First-principles data

[transition-state theory on HSE06-D3(BJ)//r²SCAN+rVV10] a-HfO2 slab with 6.7 surface OH per nm², reaction SiMe(NMe2)3 → SiMe(NMe2)2* + NMe2* (SiMe(NMe2)3 = tris(dimethylamino)(methyl)silane), 1.19 nm² cell, gas at 10 Pa (remark: r2SCAN+rVV10 missed its lab check on sticking probabilities; one patch of a glass that a learned potential made; other bonds change too; the product can fall back, so it assumes a further step that takes 1 s; with estimated vibrations): log10 of the net turnover frequency in s⁻¹ at 150 °C, neglecting competing reactions = -8.7, log10 of the net turnover frequency in s⁻¹ at 250 °C, neglecting competing reactions = -8.0, log10 of the net turnover frequency in s⁻¹ at 350 °C, neglecting competing reactions = -9.1, log10 of the net turnover frequency in s⁻¹ at 450 °C, neglecting competing reactions = -10.3
[r²SCAN+rVV10] a-Si3N4 with 4.3 F/nm² and 4.3 NH/nm², inhibitor layer of aniline (bound by aniline → C6H6N* + H*, opening a bond of the surface), 1.16 nm² cell (remark: this method missed its lab check on layers' densities and losses; one patch of a glass that a learned potential made; the slab has a lower form; this layer may not form): reaction energy per newly adsorbed molecule as the surface density rises from 0 to 0.9 molecules/nm² = -1.58 eV, reaction energy per newly adsorbed molecule as the surface density rises from 0.9 to 1.7 molecules/nm² = -1.28 eV, reaction energy per newly adsorbed molecule as the surface density rises from 1.7 to 2.6 molecules/nm² = -1.26 eV, reaction energy per newly adsorbed molecule as the surface density rises from 2.6 to 3.4 molecules/nm² = -0.93 eV, reaction energy per newly adsorbed molecule as the surface density rises from 3.4 to 4.3 molecules/nm² = -0.50 eV
[rev-vdW-DF2//r²SCAN+rVV10] bare (110) face of tungsten, reaction AlMe3 → AlMe2* + Me* (AlMe3 = trimethylaluminium) at a full inhibitor layer of acetic acid (bound by AcOH → C2H3O2* + ½ H2; 7.4 per nm²), less one molecule per cell,, 1.48 nm² cell (remark: not checked against measurements; from a constrained structure, not a true saddle; the inhibitors move aside, over an unknown barrier; the true top may be higher): transition-state energy relative to the separated reactants = 1.46 eV, activation energy from the adsorbed state = 1.46 eV
[r²SCAN with semicore states] amorphous indium gallium zinc oxide with an atomic ratio of In:Ga:Zn = 1:3:2, O atom (bonded to 2 Ga and 1 Zn at 1.83 to 1.90 Å), defect-free, quenched sample 7 (remark: such values missed their lab check; a learned potential made the glass): NQCC C_Q for ¹⁷O = 4.98 MHz